First-principles data

[r²SCAN] V2MoZn (space group P4/mmm, tetragonal): mean V Bader volume = 11.4 Å^3, mean Mo Bader volume = 17.9 Å^3, mean Zn Bader volume = 15.9 Å^3
[r²SCAN+rVV10] C4H14B5NO11 (space group P-1, triclinic): mean C Bader volume = 7.7 Å^3, mean H Bader volume = 4.4 Å^3, mean B Bader volume = 1.5 Å^3, mean O Bader volume = 16.4 Å^3, mean N Bader volume = 10.6 Å^3
[r²SCAN] YCuSbO (space group P4/nmm, tetragonal): mean Y Bader volume = 14.1 Å^3, mean Cu Bader volume = 14.5 Å^3, mean Sb Bader volume = 32.8 Å^3, mean O Bader volume = 13.2 Å^3
[r²SCAN+rVV10] C7H7ClN4 (space group P21/c): mean C Bader volume = 9.3 Å^3, mean H Bader volume = 4.9 Å^3, mean N Bader volume = 16.3 Å^3, mean Cl Bader volume = 36.1 Å^3
[r²SCAN+U] Cs2KFeF6 (space group Fm-3m, cubic): mean Cs Bader volume = 33.7 Å^3, mean K Bader volume = 17.9 Å^3, mean Fe Bader volume = 7.2 Å^3, mean F Bader volume = 15.4 Å^3
[r²SCAN+rVV10] C10H12Cl2N2 (space group P2_1/c, monoclinic): mean C Bader volume = 10.6 Å^3, mean H Bader volume = 4.6 Å^3, mean N Bader volume = 12.6 Å^3, mean Cl Bader volume = 33.9 Å^3
[r²SCAN] Y8CoAl3 (space group P6_3mc, hexagonal): mean Y Bader volume = 19.8 Å^3, mean Co Bader volume = 34.9 Å^3, mean Al Bader volume = 40.1 Å^3
[r²SCAN+U+rVV10] Cs2CuHgBr6 (space group I4/mmm, tetragonal): mean Cs Bader volume = 38.6 Å^3, mean Cu Bader volume = 12.3 Å^3, mean Hg Bader volume = 21.7 Å^3, mean Br Bader volume = 35.7 Å^3
[r²SCAN] La2Sn5 (space group Cmmm): mean La Bader volume = 23.6 Å^3, mean Sn Bader volume = 30.5 Å^3
[r²SCAN+rVV10] RbPbZnBr5 (space group C2/c, monoclinic): mean Rb Bader volume = 30.1 Å^3, mean Pb Bader volume = 25.6 Å^3, mean Zn Bader volume = 13.9 Å^3, mean Br Bader volume = 42.0 Å^3
[r²SCAN] Zr2Fe3Ir (space group R-3m, rhombohedral): mean Zr Bader volume = 14.2 Å^3, mean Fe Bader volume = 14.0 Å^3, mean Ir Bader volume = 22.7 Å^3
[r²SCAN] Ti2VCu (space group P4/mmm, tetragonal): mean Ti Bader volume = 12.1 Å^3, mean V Bader volume = 17.8 Å^3, mean Cu Bader volume = 18.5 Å^3
[r²SCAN] Ni13Cu3 (space group Amm2, orthorhombic): mean Ni Bader volume = 10.7 Å^3, mean Cu Bader volume = 10.6 Å^3
[r²SCAN] TaNi4Zn3 (space group P4/mmm, tetragonal): mean Ta Bader volume = 14.1 Å^3, mean Ni Bader volume = 12.4 Å^3, mean Zn Bader volume = 11.2 Å^3
[r²SCAN] Ta2Nb4Si5 (space group Ibam): mean Ta Bader volume = 14.2 Å^3, mean Nb Bader volume = 14.8 Å^3, mean Si Bader volume = 16.9 Å^3
[r²SCAN+rVV10] C12H12I3N2Sb (space group P-1): mean N Bader volume = 14.5 Å^3, mean H Bader volume = 6.7 Å^3, mean C Bader volume = 10.5 Å^3, mean Sb Bader volume = 22.0 Å^3, mean I Bader volume = 50.4 Å^3
[r²SCAN+rVV10] Ba3Ge2Bi2 (space group Immm, orthorhombic): mean Ba Bader volume = 31.7 Å^3, mean Ge Bader volume = 31.4 Å^3, mean Bi Bader volume = 49.4 Å^3
[r²SCAN] Mg2Pt2In (space group Immm): mean Mg Bader volume = 6.1 Å^3, mean Pt Bader volume = 29.8 Å^3, mean In Bader volume = 20.3 Å^3
[r²SCAN+rVV10] Y8Sn3Te4S (space group R-3m): mean Y Bader volume = 17.1 Å^3, mean Sn Bader volume = 41.2 Å^3, mean Te Bader volume = 41.4 Å^3, mean S Bader volume = 31.6 Å^3
[r²SCAN] Ti2O(PO4)2 (space group C2/m, monoclinic): mean Ti Bader volume = 6.9 Å^3, mean P Bader volume = 2.7 Å^3, mean O Bader volume = 14.4 Å^3
[r²SCAN] AcCuMgSe3 (space group P2_1/m, monoclinic): mean Cu Bader volume = 13.3 Å^3, mean Mg Bader volume = 6.2 Å^3, mean Ac Bader volume = 25.0 Å^3, mean Se Bader volume = 33.5 Å^3
[r²SCAN] ZrCo4Ga3 (space group R-3m, rhombohedral): mean Zr Bader volume = 12.3 Å^3, mean Co Bader volume = 13.1 Å^3, mean Ga Bader volume = 12.7 Å^3
[r²SCAN] Hf2RhIrBi2 (space group Pm, monoclinic): mean Hf Bader volume = 15.3 Å^3, mean Rh Bader volume = 22.6 Å^3, mean Ir Bader volume = 25.7 Å^3, mean Bi Bader volume = 26.1 Å^3
[r²SCAN+U] Na2FeAtO6 (space group P21/c): mean Na Bader volume = 7.8 Å^3, mean Fe Bader volume = 7.5 Å^3, mean At Bader volume = 11.4 Å^3, mean O Bader volume = 13.7 Å^3
[r²SCAN+rVV10] Rb2HfSb2O6 (space group C2/m): mean Rb Bader volume = 23.4 Å^3, mean Hf Bader volume = 10.1 Å^3, mean Sb Bader volume = 28.0 Å^3, mean O Bader volume = 16.1 Å^3
[r²SCAN] chalcopyrite CdSiAs2 (space group I-42d): mean Cd Bader volume = 22.5 Å^3, mean Si Bader volume = 13.7 Å^3, mean As Bader volume = 29.8 Å^3
[r²SCAN] Ta5Pt3 (space group Cmmm, orthorhombic): mean Ta Bader volume = 14.7 Å^3, mean Pt Bader volume = 20.1 Å^3
[r²SCAN] Co3Ta2Se8 (space group Pbam, orthorhombic): mean Co Bader volume = 12.2 Å^3, mean Ta Bader volume = 13.2 Å^3, mean Se Bader volume = 27.1 Å^3
[r²SCAN+U+rVV10] In2CrF6 (space group C2/m): mean In Bader volume = 20.7 Å^3, mean Cr Bader volume = 7.4 Å^3, mean F Bader volume = 13.4 Å^3
[r²SCAN] Ba3Pd3In8 (space group Immm): mean Ba Bader volume = 27.8 Å^3, mean Pd Bader volume = 25.0 Å^3, mean In Bader volume = 27.4 Å^3
[r²SCAN] Cu3Au2Zn4 (space group C2/m, monoclinic): mean Cu Bader volume = 12.3 Å^3, mean Au Bader volume = 19.7 Å^3, mean Zn Bader volume = 12.0 Å^3
[r²SCAN] SrMg3Ag2 (space group C2/m, monoclinic): mean Sr Bader volume = 22.8 Å^3, mean Mg Bader volume = 10.9 Å^3, mean Ag Bader volume = 47.0 Å^3